Computed values

formula, case, functional, remark, result
amorphous In-Ga-Zn oxide (In:Ga:Zn = 1:4:1), "Zn atom (bonded to 5 O at 1.92 to 2.17 Å), defect-free, quenched sample 2", DFT (r2SCAN), such values missed their lab check; a learned potential made the glass, electric quadrupole interaction constant C_Q(⁶⁷Zn) 19.0 MHz; EFG tensor asymmetry 0.69
amorphous In-Zn mixed oxide with a molar In-to-Zn ratio of 1:1, "Zn atom (bonded to 5 O; 2.58 Å from the defect) at an O vacancy holding two H (charge 0; as two H on metals; the missing O was bonded to 4 In; nearest metals In at 2.1 Å, In at 2.2 Å, In at 2.2 Å, In at 2.3 Å and Zn at 3.5 Å)", DFT (r2SCAN), such values missed their lab check; a learned potential made the glass, electric quadrupole interaction constant C_Q(⁶⁷Zn) -8.6 MHz; EFG tensor asymmetry 0.88
amorphous indium gallium zinc oxide with an atomic ratio of In:Ga:Zn = 1:3:6, "Zn atom (bonded to 3 O at 1.85 to 1.93 Å), melt-quench model no. 2, without defects", DFT (r2SCAN), such values missed their lab check; a learned potential made the glass, electric quadrupole interaction constant C_Q(⁶⁷Zn) 55.3 MHz; EFG tensor asymmetry 0.38
amorphous In-Zn oxide (In:Zn = 1:3), "Zn atom (bonded to 4 O; 3.29 Å from the defect) at an O vacancy (charge +2; the missing O was bonded to 4 In; nearest metals In at 2.2 Å, In at 2.5 Å, In at 2.6 Å, In at 2.6 Å and Zn at 2.9 Å)", HSE06 on r2SCAN geometries, such values missed their lab check; a learned potential made the glass, electric quadrupole interaction constant C_Q(⁶⁷Zn) -10.5 MHz
amorphous Ga-Zn mixed oxide with a molar Ga-to-Zn ratio of 1:2, "Zn atom (with a share of the trapped electrons; neighbours O at 1.96 and 2.01 Å; nearest metal Zn at 2.45 Å; 1.54 Å from the defect) at an O vacancy holding one H (charge -1; as H on metal; the missing O was bonded to 1 Ga and 3 Zn; nearest metals Zn at 1.5 Å, Zn at 1.6 Å, Zn at 1.8 Å, Zn at 2.0 Å and Zn at 3.3 Å)", LAK on r2SCAN geometries, "such values missed their lab check; a learned potential made the glass; metals trap two of the electrons, and in HSE06 such forms are almost never as stable as charge +1", electric quadrupole interaction constant C_Q(⁶⁷Zn) 44.7 MHz; EFG tensor asymmetry 0.28
amorphous InGaZnO4, "Zn atom (bonded to 5 O at 1.92 to 2.34 Å), melt-quench model no. 1, without defects", DFT (r2SCAN), such values missed their lab check; a learned potential made the glass, electric quadrupole interaction constant C_Q(⁶⁷Zn) 18.3 MHz; EFG tensor asymmetry 0.49
amorphous In-Zn mixed oxide with a molar In-to-Zn ratio of 1:2, "Zn atom (neighbours O at 1.95, 2.03, 2.04 and 2.49 Å; H at 1.69 Å; nearest metal In at 2.89 Å; 1.69 Å from the defect) at interstitial H (charge -1; as H on metal; nearest metals Zn at 1.7 Å, Zn at 1.8 Å, In at 2.1 Å, Zn at 3.1 Å and Zn at 3.7 Å)", HSE06 on r2SCAN geometries, such values missed their lab check; a learned potential made the glass; usually not the lowest form at this charge, electric quadrupole interaction constant C_Q(⁶⁷Zn) 19.3 MHz; EFG tensor asymmetry 0.37
amorphous indium gallium zinc oxide with an atomic ratio of In:Ga:Zn = 3:1:2, "Zn atom (bonded to 4 O; 3.31 Å from the defect) at interstitial H (charge +1; as a hydroxyl; nearest metals Zn at 2.3 Å, Ga at 2.4 Å, Zn at 2.7 Å, In at 2.8 Å and Ga at 2.9 Å)", LAK on r2SCAN geometries, "such values missed their lab check; a learned potential made the glass; the sign means little, as η is near 1", electric quadrupole interaction constant C_Q(⁶⁷Zn) -22.2 MHz
amorphous indium gallium zinc oxide with an atomic ratio of In:Ga:Zn = 1:1:2, "Zn atom (bonded to 4 O; 2.56 Å from the defect) at interstitial H (charge +1; as a hydroxyl; nearest metals Zn at 2.6 Å, In at 2.6 Å, In at 2.8 Å, Zn at 2.8 Å and Ga at 3.0 Å)", DFT (r2SCAN), "such values missed their lab check; a learned potential made the glass; the sign means little, as η is near 1", electric quadrupole interaction constant C_Q(⁶⁷Zn) 25.1 MHz; EFG tensor asymmetry 0.98
amorphous indium gallium zinc oxide with an atomic ratio of In:Ga:Zn = 2:1:3, "Zn atom (bonded to 5 O; 3.28 Å from the defect) at an O vacancy holding one H (charge +1; as H on metal; the missing O was bonded to 1 In, 1 Ga and 2 Zn; nearest metals Ga at 1.8 Å, Zn at 2.0 Å, Zn at 2.4 Å, In at 2.6 Å and Zn at 3.5 Å)", HSE06 on r2SCAN geometries, such values missed their lab check; a learned potential made the glass, electric quadrupole interaction constant C_Q(⁶⁷Zn) 30.3 MHz
amorphous indium gallium zinc oxide with an atomic ratio of In:Ga:Zn = 5:1:3, "Zn atom (with a share of the trapped electrons; neighbours O at 1.98, 2.02 and 2.09 Å; nearest metal In at 2.64 Å; 2.36 Å from the defect) at interstitial H (charge -1; as a hydroxyl; nearest metals Zn at 2.4 Å, Zn at 2.5 Å, In at 2.5 Å, In at 2.9 Å and In at 3.3 Å)", DFT (r2SCAN), "such values missed their lab check; a learned potential made the glass; it may ionize in a larger cell; metals trap two of the electrons, and in HSE06 such forms are almost never as stable as charge +1; includes a lasting rearrangement of the glass", electric quadrupole interaction constant C_Q(⁶⁷Zn) -18.1 MHz; EFG tensor asymmetry 0.27
amorphous In-Zn mixed oxide with a molar In-to-Zn ratio of 2:1, "Zn atom (bonded to 4 O; 2.76 Å from the defect) (the higher in coupling of 2 such) at an O vacancy holding two H (charge +2; as one H on metal and a hydroxyl; the missing O was bonded to 2 In and 2 Zn; nearest metals In at 2.0 Å, Zn at 2.1 Å, In at 2.7 Å, Zn at 3.3 Å and Zn at 3.4 Å)", DFT (r2SCAN), such values missed their lab check; a learned potential made the glass, electric quadrupole interaction constant C_Q(⁶⁷Zn) 21.5 MHz; EFG tensor asymmetry 0.49
amorphous indium gallium zinc oxide with an atomic ratio of In:Ga:Zn = 1:1:4, "Zn atom (bonded to 5 O; to 4 O without the defect; 3.78 Å from the defect) at interstitial H (charge +1; as a hydroxyl; nearest metals Zn at 2.3 Å, Ga at 2.5 Å, Zn at 2.5 Å, In at 2.6 Å and Zn at 2.9 Å)", DFT (r2SCAN), such values missed their lab check; a learned potential made the glass; includes a lasting rearrangement of the glass, electric quadrupole interaction constant C_Q(⁶⁷Zn) 18.2 MHz; EFG tensor asymmetry 0.58
amorphous Ga-Zn mixed oxide with a molar Ga-to-Zn ratio of 1:1, "Zn atom (bonded to 4 O at 1.90 to 2.22 Å), melt-quench model no. 2, without defects", r2SCAN with semicore states, "such values missed their lab check; a learned potential made the glass; the sign means little, as η is near 1", electric quadrupole interaction constant C_Q(⁶⁷Zn) -30.2 MHz
amorphous Ga-Zn mixed oxide with a molar Ga-to-Zn ratio of 2:1, "Zn atom (bonded to 4 O; 2.79 Å from the defect) at an O vacancy holding two H (charge 0; as two H on metals; the missing O was bonded to 3 Ga; nearest metals Ga at 1.9 Å, Ga at 2.0 Å, Ga at 2.4 Å, Ga at 3.3 Å and Ga at 3.4 Å)", LAK on r2SCAN geometries, such values missed their lab check; a learned potential made the glass, electric quadrupole interaction constant C_Q(⁶⁷Zn) -13.9 MHz
amorphous Ga-Zn oxide (Ga:Zn = 1:5), "Zn atom (bonded to 4 O; 2.30 Å from the defect) at interstitial H (charge +1; as a hydroxyl; nearest metals Zn at 2.3 Å, Zn at 2.4 Å, Zn at 2.5 Å, Zn at 2.7 Å and Zn at 3.0 Å)", LAK on r2SCAN geometries, such values missed their lab check; a learned potential made the glass, electric quadrupole interaction constant C_Q(⁶⁷Zn) -27.8 MHz